| formula | space group | theory | lowest zone-centre optic mode frequency (negative when imaginary) [1/cm] |
|---|---|---|---|
| silver bismuth ditelluride | R3m | optPBE-vdW | 14.83 |